First-principles data

ZnK2Si2O6 (C2221, orthorhombic)
functional: DFT-r2SCAN
formation energy: -2.58 eV atom⁻¹

PdMgSm (P-62m, hexagonal), H in an interstitial position (H(i))
functional: DFT-r2SCAN
remark: 4f moments left out
binding energy for single-H insertion: 0.35 eV
excess volume of the cell with one added H atom over the pristine cell: 3.8 Å^3
M_tot(host cell + one H atom) − M_tot(host cell): 0.00 μB

YRu2B2 (Fddd), (111) surface
functional: DFT-PBE
E_vac − E_F: 3.44 eV

Li2Ac3Rh7 (P63/mmc), (0001) surface
functional: DFT-r2SCAN
E_vac − E_F: 2.33 eV

RhSn (P213), (111) surface
functional: DFT-r2SCAN
surface formation energy: 1.31 J m-2

Ruddlesden-Popper MnSr2O4
functional: r2SCAN+U
largest atom-resolved magnetic moment: 2.55 μB
magnetisation μ_0M: 0.00 T
E(lowest non-FM order) − E(FM): -57 meV per magnetic atom
measured: ordered moment = 2.42 μB (K2NiF4 type, for Mn, along c, neutron diffraction)

NiLa2Sb (Pnma, orthorhombic)
functional: DFT-r2SCAN
volume: 28.1 Å³/atom

θ-TaN
functional: r2SCAN+rVV10
net magnetic moment μ: 0.00 μ_B/atom

Ag4IBr3 (Pm-3m)
functional: r2SCAN+rVV10
ρ: 6.70 g cm⁻³
decomposition energy ΔE_d (compound minus competing phases): 9 meV atom⁻¹
cohesive energy of the solid: 2.71 eV atom⁻¹

H3CO–Si–Si(O)(O)–H surface dimer under −1% strain
functional: Quantum ESPRESSO (PBE, equivalent core)
O(1s) core-electron binding energy shift: 0.02 eV
Si 2p XPS shift of the right-hand atom: 2.50 eV

Be4P6N12S (Cm, monoclinic), (010) facet
functional: DFT-r2SCAN
surface formation energy: 0.96 J m-2

NpAu2In (Fm-3m)
functional: DFT-r2SCAN
net magnetic moment μ: 0.00 μ_B/atom

WSe2, doped with 10^20.7 cm⁻³ Nb, grown at 1100 °C with anion share 0.5
functional: our DFT code (r2SCAN)
remark: in holes, at the solubility limit
common logarithm of the doping limit per cubic centimetre: 21.08

Cu3K3As2 (R-3m, rhombohedral), (0001) facet
functional: HSE06, with the vacuum from r2SCAN+rVV10
ionization energy (HSE06): 2.76 eV
EA (HSE06): 0.70 eV

HoInCl6 (C2)
functional: r2SCAN+rVV10
remark: 4f moments left out
net magnetic moment μ: 0.00 μ_B/atom

Lu3CaO2N2 (R-3m, rhombohedral), (0001) facet
functional: DFT-PBE
surface formation energy: 1.07 J m-2

BeGa2O4 (Fd-3m)
functional: DFT-r2SCAN
net magnetic moment μ: 0.00 μ_B/atom

VInO4-III
functional: r2SCAN+rVV10
net magnetic moment μ: 0.00 μ_B/atom

In4Rh3Ge3 (R-3m, rhombohedral)
functional: DFT-r2SCAN
ρ: 8.70 g cm⁻³
decomposition energy ΔE_d (compound minus competing phases): 21 meV atom⁻¹
cohesive energy of the solid: 4.14 eV atom⁻¹
total density of states (TDOS) at E_F: 0.31 per eV per atom

antifluorite Ir2P, (210) facet
functional: DFT-PBE
E_vac − E_F: 5.27 eV

FeCuLa2O6 (R-3, rhombohedral)
functional: r2SCAN+U
largest atom-resolved magnetic moment: 3.76 μB
magnetisation μ_0M: 0.30 T
E(lowest non-FM order) − E(FM): 118 meV per magnetic atom

Cd3SiO5 (P4/nmm, tetragonal)
functional: DFT-r2SCAN
formation energy: -1.89 eV atom⁻¹

Li3RhF6 (R3)
functional: DFT-r2SCAN
volume: 10.0 Å³/atom

LiSrBi (Pnma), (101) surface
functional: HSE06, with the vacuum from r2SCAN+rVV10
HSE06 ionisation potential (IP) for the lowest-energy facet: 2.96 eV
EA (HSE06): 2.03 eV